First-principles data

At the r2SCAN level, Ag₆V₂O₅(AsO₄)₂ [C2/c] shows a vibrational free energy F_vib at T = 50 K of 59 meV atom⁻¹, a vibrational free energy F_vib at T = 100 K of 54 meV atom⁻¹, a vibrational free energy F_vib at T = 200 K of 38 meV atom⁻¹, a vibrational free energy F_vib at T = 298 K of 13 meV atom⁻¹, a vibrational free energy F_vib at T = 600 K of -99 meV atom⁻¹ and a vibrational free energy F_vib at T = 1000 K of -304 meV atom⁻¹.
According to r2SCAN+rVV10, C₄H₆CdO₂S₄ [C2/c] has a vibrational free energy F_vib at T = 50 K of 166 meV atom⁻¹, a vibrational free energy F_vib at T = 100 K of 164 meV atom⁻¹, a vibrational free energy F_vib at T = 200 K of 155 meV atom⁻¹, a vibrational free energy F_vib at T = 298 K of 140 meV atom⁻¹, a vibrational free energy F_vib at T = 600 K of 68 meV atom⁻¹ and a vibrational free energy F_vib at T = 1000 K of -68 meV atom⁻¹.
At the r2SCAN+U level, KCoO₂ [P4/nmm] shows a vibrational free energy F_vib at T = 50 K of 55 meV atom⁻¹, a vibrational free energy F_vib at T = 100 K of 53 meV atom⁻¹, a vibrational free energy F_vib at T = 200 K of 41 meV atom⁻¹, a vibrational free energy F_vib at T = 298 K of 21 meV atom⁻¹, a vibrational free energy F_vib at T = 600 K of -79 meV atom⁻¹ and a vibrational free energy F_vib at T = 1000 K of -268 meV atom⁻¹.
According to r2SCAN, Ag₂GaBO₄ [I-4] has a vibrational free energy F_vib at T = 50 K of 72 meV atom⁻¹, a vibrational free energy F_vib at T = 100 K of 69 meV atom⁻¹, a vibrational free energy F_vib at T = 200 K of 56 meV atom⁻¹, a vibrational free energy F_vib at T = 298 K of 35 meV atom⁻¹, a vibrational free energy F_vib at T = 600 K of -62 meV atom⁻¹ and a vibrational free energy F_vib at T = 1000 K of -244 meV atom⁻¹.